DFT results

compound & symmetry & case & theory & result \\
\hline
SbSeBr & P3m1 & - & OFR2 & median optical transition energy 3.502 eV \\
V$_5$S$_8$ (pentavanadium octasulfide) & C2/m & +1.5% biaxial strain in the (100) plane & PBEsol+DMFT & largest long-lived d-shell local moment in the paramagnetic state 2.120 μ_B; largest instantaneous d-shell magnetic moment 2.501 μ_B; m*/m$_{band}$ 2.449 \\